{"compound": "metal–ferroelectric–metal stack (P4mm BaTiO3 (001) film, TiC (001) electrodes, short-circuited)", "system": "16 cation planes thick, ending in TiO2 below and BaO above, rock-salt TiC strained to fit the film, abrupt single-domain model, at the top electrode", "method": "PBEsol on r²SCAN+rVV10 geometries", "remark": "the same calculation in r2SCAN+rVV10 missed its lab check; the electrode is strained by up to 8.2%; a band edge may be pinned at the Fermi level; sensitive to the k-mesh; carriers spilled into the film in r2SCAN+rVV10, so barriers and fields reflect a pinned band edge, not the interface; includes any change in the interface's bonding", "change in the electron barrier on polarization switching (pointing away from the electrode minus toward it) [eV]": -0.38}
{"compound": "a shorted capacitor of wurtzite AlN (0001) between Ir(111) electrodes", "system": "8 cation planes thick, fcc Ir strained to fit the film, abrupt single-domain model", "method": "LDA on r²SCAN+rVV10 geometries", "remark": "the same calculation in r2SCAN+rVV10 missed its lab check; includes any change in the interface's bonding", "change in the electron barrier on polarization switching (pointing away from the electrode minus toward it) [eV]": -0.18}
{"compound": "(001)-oriented polar orthorhombic Hf0.5Zr0.5O2 (space group Pca2_1) between short-circuited (110)-oriented molybdenum electrodes", "system": "8 cation planes thick, ordered alloy, bcc Mo strained to fit the film, abrupt single-domain model, polarization counted from cubic fluorite, with Ta in place of all the outermost cations and 1/2 O added for each outermost cation at its top interface, at the bottom electrode", "method": "PBEsol on r²SCAN+rVV10 geometries", "remark": "the same calculation in r2SCAN+rVV10 missed its lab check; includes any change in the interface's bonding", "change in the electron barrier on polarization switching (pointing away from the electrode minus toward it) [eV]": 0.16}
{"compound": "shorted metal-ferroelectric-metal structure of Pca2_1 ZrO2(111) with N-terminated MoN(0001) as top and bottom electrodes", "system": "6-cation-layer monodomain film, abrupt interfaces, NiAs-type MoN electrodes strained to match, cubic fluorite as the polarization reference", "method": "TASK on r²SCAN+rVV10 geometries", "remark": "the same calculation in r2SCAN+rVV10 missed its lab check; an electrode reconstructed; includes any change in the interface's bonding", "change in the electron barrier on polarization switching (pointing away from the electrode minus toward it) [eV]": 0.34}
{"compound": "(001)-oriented polar orthorhombic Hf0.5Zr0.5O2 (space group Pca2_1) between short-circuited (110)-oriented tungsten electrodes", "system": "8 cation planes thick, ordered alloy, bcc W strained to fit the film, abrupt single-domain model, polarization counted from cubic fluorite, with La in place of all the outermost cations and 1/2 O removed for each outermost cation at its top interface, at the bottom electrode", "method": "PBEsol on r²SCAN+rVV10 geometries", "remark": "the same calculation in r2SCAN+rVV10 missed its lab check; includes any change in the interface's bonding", "change in the electron barrier on polarization switching (pointing away from the electrode minus toward it) [eV]": -0.39}
{"compound": "a shorted capacitor of wurtzite Al0.67Sc0.33N (0001) between V-ended VN(111) electrodes", "system": "8 cation planes thick, ordered alloy with zigzag chains of the rarer cation, rock-salt VN strained to fit the film, abrupt single-domain model", "method": "spin-polarized r²SCAN+rVV10 on geometries relaxed without spin", "remark": "the same calculation in r2SCAN+rVV10 missed its lab check; an electrode reconstructed; includes any change in the interface's bonding", "change in the electron barrier on polarization switching (pointing away from the electrode minus toward it) [eV]": -0.88}
{"compound": "a shorted capacitor of polar (Pca21) Hf0.5Zr0.5O2 (111) between Ru(0001) electrodes", "system": "6 cation planes thick, ordered alloy, hcp Ru strained to fit the film, abrupt single-domain model, polarization counted from cubic fluorite, with Ta in place of all the outermost cations and 1/2 O added for each outermost cation at its top interface, at the bottom electrode", "method": "PBEsol on r²SCAN+rVV10 geometries", "remark": "the same calculation in r2SCAN+rVV10 missed its lab check; includes any change in the interface's bonding", "change in the electron barrier on polarization switching (pointing away from the electrode minus toward it) [eV]": -0.30}
{"compound": "(001)-oriented polar orthorhombic ZrO2 (space group Pca2_1) between short-circuited (111)-oriented aluminum electrodes", "system": "8 cation layers, mismatch taken up by straining the fcc Al, abrupt interfaces, no domain walls, P = 0 taken at cubic fluorite", "method": "r²SCAN+rVV10", "remark": "this method missed its lab check; the electrode is strained by up to 6.5%; includes any change in the interface's bonding", "change in the electron barrier on polarization switching (pointing away from the electrode minus toward it) [eV]": -0.07, "change in the electron barrier on polarization switching (pointing away from the electrode minus toward it, scaled to a thick film) [eV]": -0.07, "effective screening length [Å]": -0.005}